First-principles data

Task: estimate the PBEsol result for Ba2Cu3Se2O2(100) (I4/mmm) (4.0 Å film) (remark: doubtful).
Answer: density of states N(E) averaged over approximately EF ± 0.2 eV 0.442 states/eV per atom

Task: estimate the PBEsol result for the (11-20) surface of YNi4GaAl2 (R-3m) (6.0 Å film).
Answer: density of states N(E) averaged over approximately EF ± 0.2 eV 0.624 states/eV per atom